Simulation summary

Formula, Method, Remark, Harmonic Allen-Feldman heat conductivity at 300 K [W/(m·K)], Thermal diffusivity a (T = 300 K) [mm²/s]
amorphous In42Sn40W18 oxide, r2SCAN+rVV10, a learned potential made the glass; this method failed its lab check; its conductivities tend to be low, 0.682, 0.290
amorphous Al75Hf10Zr10Si5 oxide, r2SCAN+rVV10, a learned potential made the glass; this method failed its lab check; its conductivities tend to be low, 1.14, 0.470